When Ca_In in bixbyite indium sesquioxide in Ia-3 (charge +1, spin 1, on the In site with 6 O at a mean 2.18 Å, about Ci symmetry, nucleus: In with 6 O at 2.11 to 2.24 Å, 2.23 Å from the atom with the most spin, mean of 2 alike) is calculated with HSE (remark: a lower, rearranged state exists), the ¹¹⁵In nuclear quadrupole coupling constant is 179 MHz, the quadrupole asymmetry parameter is 0.40, the atomic spin population (Voronoi partitioning) is -0.006 electrons, the s-projected spin magnetization within the atom's PAW sphere is -0.003 electrons, the spin-up minus spin-down p occupation in the atom's PAW sphere is -0.005 electrons and the d-projected spin magnetization within the atom's PAW sphere is -0.001 electrons.